Calculated properties

1. BCl3 adsorbed on GaN(0001), with OH on three in four of the top Ga atoms and H2O on the rest, coverage 0.95 per nm², reacted: split into BOHCl2 (with OH from the surface, unbound) and Cl (on Ga), 1 B-Cl bond opened: ωB97M-V//r²SCAN+rVV10 (remark: not checked against measurements; the slab has an unscreened polarization field; the surface is metastable, as it has a lower form; other products may be lower) reactive chemisorption energy, gas-phase reference (negative = exothermic) -1.91 eV
2. GeS₂ in non-crystalline form, reaction Ge-S + H2O → Ge-OH + H-S of one molecule with one Ge-S bond, at one 2.23 Å bond picked as typical, with the attacked Ge bonded to 4 S, and the leaving S to 2 Ge at an angle of 109° to the bond: PBE0-D3(BJ) on r²SCAN+rVV10 geometries (remark: a learned potential made the glass) calculated Γ-point band gap of the cell before the molecule is introduced 2.79 eV, calculated Γ-point band gap of the supercell in the pre-reaction complex 3.03 eV, calculated supercell bandgap at the Γ point in the transition state 2.91 eV, calculated zone-centre energy gap of the cell at the product geometry 2.79 eV
3. Me-amd* + N₂H₄* → HMe-amd* + NH₂NH* on the Ru(101̄1) surface, HMe-amd: N,N'-dimethylacetamidine, Me-amd: N,N'-dimethylacetamidinate: rev-vdW-DF2 (remark: not checked against measurements) reaction energy at infinite separation of the adsorbed species -0.40 eV
4. monoclinic HfO₂ (P2₁/c), oxygen vacancy neighboring a niobium substitutional on hafnium (V_O–Nb_Hf), on the O site with 4 Hf neighbours at a mean 2.20 Å, net spin 1 μB at charge -2 and 2 μB at charge -3, in a metastable form at charge -3: r2SCAN meta-GGA (remark: one charge would lose its carrier to a band; such values missed their lab check) relaxation energy in charge state -2, from the equilibrium geometry of charge state -3 0.74 eV, SHR in charge state -2, from the geometry of charge state -3 21, effective harmonic phonon energy of the q = -2 potential energy curve in the -2/-3 configuration coordinate diagram 26 meV, effective harmonic phonon energy of the q = -3 potential energy curve in the -2/-3 configuration coordinate diagram 24 meV
5. gaseous ZrCl(OEt), name: chloro(ethoxo)zirconium: ωB97M-V//ωB97X-D3(BJ) (remark: a ground state's spin is unsure; not a one-electron transition, so may not be a spectrum's first strong band) Zr(4d) character of the hole left by vertical ionisation 75 %, Zr(5s) character of the hole left by vertical ionisation 17 %, contribution from outside the free atoms' occupied shells to the orbital emptied by vertical ionisation 6 %, RMS radius of the orbital vacated by vertical ionization 1.5 Å
6. organosilica glass (SiCOH) with Si:CH3 = 3:2 (model composition Si₂₇C₁₈O₄₅H₅₄), one HCl molecule: transition-state theory on PBE0-D3(BJ) on r²SCAN+rVV10 geometries (remark: not checked against measurements; the glass is a bond-switching model; uncertain by an order of magnitude or more; a real film may be far more permeable; in some cells one of the path's saddles is unconfirmed, so the barrier may be too low, or a lower path may be missing, or the top is approximate, as no saddle converged, or what the saddle joins is unconfirmed) log10 of the permeation coefficient in mol/(m·s·Pa) (low-pressure limit, 200 °C, median of 5 cells) -15.5, log10 of the permeation coefficient in mol/(m·s·Pa) (low-pressure limit, 400 °C, median of 5 cells) -15.1
7. amorphous 4:1:1 indium-gallium-zinc oxide, In atom (neighbours O at 2.07, 2.08, 2.10, 2.18, 2.29 and 2.54 Å; nearest metal Zn at 3.06 Å; 4.94 Å from the defect) at an O vacancy (charge +1; the missing O was bonded to 1 In, 1 Ga and 2 Zn; nearest metals Ga at 1.8 Å, In at 2.3 Å, Zn at 2.3 Å, Zn at 2.5 Å and Zn at 3.4 Å): HSE06 on r²SCAN geometries (remark: a learned potential made the glass; it may ionize in a larger cell; this form is never the stable one in HSE06) l = 0 component of the spin population in the atom's PAW augmentation sphere 0.006 electrons, p-electron spin moment of the atom within its PAW sphere 0.004 electrons, nd↑ − nd↓ in the atom's PAW sphere 0.001 electrons
8. InGaZnO₄ (amorphous, low density, 4.75 g/cm³), O atom (bonded to 2 In and 1 Zn; 2.41 Å from the defect) at an O vacancy holding two H (charge +2; as one H on metal and a hydroxyl; the missing O was bonded to 2 In and 1 Ga; nearest metals Ga at 1.7 Å, In at 2.0 Å, In at 2.3 Å, In at 3.6 Å and Zn at 4.6 Å): r2SCAN meta-GGA (remark: not checked against measurements; a learned potential made the glass; without the cell's charged background, about 0.2 eV higher per unit of positive charge; with the core hole its sign may differ) initial-state contribution to the O 1s binding energy shift from the average over O atoms in the defect-free film 0.51 eV, initial-state ΔBE(O 1s) vs. the same atom without the defect 0.97 eV
9. three-step thermal ALD of CoAl with Co₂(CO)₈, Al(CH₃)₃ and H₂ pulses, in that order, on CoAl(110) with mixed Al–Co termination, doses: 10 Pa for 2 s then 100 Pa for 10 s then 100 Pa for 10 s, with 5 s purges: a mean-field microkinetic model on RPBE//rev-vdW-DF2 (worse than guessing on published processes) (remark: this model missed its lab check; growth from the precursor alone may be false; the model has no sink for the precursor's carbon, so any that stays limits growth; unlimited, CVD-like growth from an endless supply of gas, off the film's composition, with solid C favoured) net GPC (Al, 100 °C) 0.00 atoms/nm², net GPC (Co, 100 °C) 1600 atoms/nm², net GPC (Al, 200 °C) 0.058 atoms/nm², net GPC (Co, 200 °C) 140000 atoms/nm², net GPC (Al, 300 °C) 2.1 atoms/nm², net GPC (Co, 300 °C) 170000 atoms/nm²
10. the reaction SiI2N(C(CH3)(NCH3))(CH3)* → Me-amd* + SiI2* on Co/Si-terminated CoSi(100), Me-amd: N,N'-dimethylacetamidinate: harmonic transition-state theory on r²SCAN+rVV10//rev-vdW-DF2 (remark: the same calculation in rev-vdW-DF2 missed its lab check on barriers; the slab's lower magnetic state isn't used; further bonds break past the saddle) log10 of the forward rate constant in s⁻¹ at 200 °C 11.7, log10 of the forward rate constant in s⁻¹ at 300 °C 12.0, log10 of the forward rate constant in s⁻¹ at 400 °C 12.2, log10 kb (s⁻¹ per site, unit coverages) at 300 °C 3.4
11. gaseous WSF, name: fluorosulfidotungsten: B2GP-PLYP-D3(BJ)//ωB97X-D3(BJ) (remark: not checked against measurements) vertical electron affinity EA_v 1.92 eV
12. the aqueous cleavage of the Ga-O bond of Ga(OH)2(H2O)-OIn(OH)2(H2O) (a cluster model of an oxide of In, Ga, Zn or Sn, such as IGZO or ITO) by HF with H3O⁺, 3 further explicit waters, etchant at 1 mol/L, its parts already together, a path on which the metal first binds the new group: ωB97M-V/SMD//B3LYP-D4 (remark: this method missed its lab check; includes the metal's uptake of water; the metal may hold too few waters; forms with a further bridge, which can be much lower, were left out) electronic complexation energy (reactant complex minus separated reactants) -186.3 kJ/mol, electronic energy of the first transition state (Ga-F bond formation) relative to the separated reactants -137.2 kJ/mol, Eel(INT1, bond intact, new non-water group on the metal) − Eel(separated reactants) -205.8 kJ/mol, electronic energy ΔE of the second TS (transfer of H) measured from the separated reactants -131.3 kJ/mol, electronic energy of the second intermediate (bond intact, new non-water ligand on the metal) relative to separated reactants -136.5 kJ/mol, TS3 electronic energy referenced to the free reactants (Ga-O bond-breaking and H-transfer step) -134.2 kJ/mol
13. lutetium-doped wurtzite GaN (8.33% of cation sites), (0001) film at +1% biaxial strain, one quasi-random Ga44Lu4N48 cell: r²SCAN+rVV10 (remark: this method missed its lab check) high-frequency dielectric constant perpendicular to the c axis 5.60, extraordinary component of the high-frequency dielectric tensor, E ∥ c 5.70
14. CO2 adsorbed on Si-terminated ZrSi2(021) (axes c < a < b): rev-vdW-DF2 (remark: this method missed its lab check) ΔE_ads (negative for stable adsorption) -0.79 eV, energy of formation from H₂O(g), CH₄(g) and H₂(g) 1.19 eV
15. AsFBr⁺ + Br + 2e⁻ channel in electron ionization of gaseous AsFBr₂: B2GP-PLYP-D3(BJ)//ωB97X-D3(BJ) (remark: not checked against measurements) Eth (thermochemical, 0 K) 11.30 eV
16. NiSi (Pnma), interstitial nickel (Niᵢ): PBEsol + transition-state theory with r²SCAN vibrations (remark: the same calculation in r2SCAN missed its lab check on diffusion in compounds) lg D of the migrating defect in the [100] direction (a axis), D in cm² s⁻¹, 300 °C -19.6
17. amorphous Al₂O₃ surface at a coverage of 7.2 OH per nm², F atom (in ClF; bonded to Cl) of reacted ClF3 (split into ClFO (with O from the slab, with no bond to the surface) and 2 × F (on Al)), coverage 0.90 per nm²: HSE06 ΔSCF on r²SCAN+rVV10 geometries (remark: its lab check passed, but had no case like this; one small patch, and a learned potential made the glass; the surface is metastable, as it has a lower form; other products may be lower; less sure, as electrons probably drifted into a level that the hole pulls down) F 1s BE (vs. E_vac of the adsorbate-free surface, one-point calibration to experiment) 690.85 eV
18. Ca-doped polar orthorhombic HfO₂ (Pca2₁) with Ca on 3.12% of cation sites and charge-compensating vacancies on 1.56% of O sites, (111) film at +3% biaxial strain, one quasi-random Hf31CaO63 cell, single domain, axis 1 the long one and 3 along the polarization as counted from fluorite: DFT (PBEsol) (remark: not checked against measurements) e31 piezoelectric coefficient -2.74 C m⁻², e32 piezoelectric coefficient -1.93 C m⁻², e15 piezoelectric coefficient -0.44 C m⁻², e24 piezoelectric coefficient 0.80 C m⁻²
19. first transition state for cleavage of the Si-N bond in the silicon nitride cluster model Si(NH₂)₃-NHSiH₃ by aqueous OH⁻, 3 further explicit waters, etchant at 1 mol/L, associative path; at this point: Si-O forms: B3LYP-D4/C-PCM interatomic distance r(Si-N) for the bond to the departing group 1.738 Å, unsigned wavenumber of the imaginary mode 152 cm⁻¹, forming Si–O bond distance 2.472 Å, angle between the forming bond and the leaving-group bond 80 degrees
20. wurtzite AlN with Zn on 16.7% of the cation sites and Ti on 16.7% of the cation sites, (0001) film at +3% biaxial strain, one quasi-random Al32Zn8Ti8N48 cell: DFT (PBEsol) (remark: not checked against measurements) lattice parameter a 3.263 Å, lattice constant c 4.878 Å
21. wurtzite-structure AlN with 6.25% cation-site occupancy by zirconium and 2.08% charge-compensating metal-site vacancies, (0001) film at -1% biaxial strain, one quasi-random Al44Zr3N48 cell, single domain: DFT (PBEsol) (remark: not checked against measurements) second-order elastic constant C11 356 GPa, second-order elastic constant C12 151 GPa, second-order elastic constant C13 112 GPa, second-order elastic constant C33 311 GPa, second-order elastic constant C44 99 GPa
22. 2H-Se₂W (P6₃/mmc), beryllium substitutional on tungsten (Be_W), in the growth that favours it most, with chemical potentials relative to the elements of -1.88 eV for Be and -1.83 eV for W: r²SCAN+rVV10 with HSE06 band edges (remark: not checked against measurements) E_form at the VBM (q = 0) 3.89 eV
23. ion-pair dissociation of gaseous As(NH₂) into As⁺ and NH₂⁻ by electron impact: PBE0-D3(BJ)//ωB97X-D3(BJ) (remark: not checked against measurements; a ground state's spin is unsure; an atom's spin-orbit lowering may be too small) Eth (thermochemical, 0 K) 11.92 eV
24. Si(100)-(2×1) with one NH₂ and one H coadsorbed on each dimer in a non-alternating arrangement along the row, C atom (in C5H8O2; bonded to 2 C and O) of reacted acetylacetone (enol) (inserted into a surface Si-Si bond), coverage 0.85 per nm²: r²SCAN ΔSCF on r²SCAN+rVV10 geometries (remark: other products may be lower) C 1s BE (vs. E_vac of the adsorbate-free surface, one-point calibration to experiment) 290.32 eV